Relaxed structures from a DFT study of the gas-phase protolysis ScCp2Cl + HI → ScCp2I + HCl

They can include metastable forms and fragments. Learned potentials proposed many of the starting structures.

The products' complex (10 C, 1 Cl, 11 H, 1 I and 1 Sc atoms, singlet), relaxed in ωB97X-D3(BJ):
24
pbc="F F F"
Sc -0.086 0.022 -0.404
C -0.893 -2.019 0.668
H -1.925 -2.054 1.022
C 0.226 -1.586 1.413
H 0.215 -1.238 2.445
C 1.37 -1.67 0.576
H 2.391 -1.408 0.854
C 0.956 -2.187 -0.676
H 1.592 -2.357 -1.543
C -0.442 -2.388 -0.627
H -1.064 -2.743 -1.449
C -0.262 1.513 1.522
H -0.656 1.138 2.467
C 1.1 1.504 1.118
H 1.936 1.108 1.694
C 1.178 2.092 -0.165
H 2.079 2.209 -0.768
C -0.133 2.469 -0.557
H -0.407 2.924 -1.508
C -1.017 2.121 0.49
H -2.096 2.275 0.492
Cl -2.684 0.011 -1.444
I 0.418 0.182 -3.178
H -1.798 0.083 -2.441
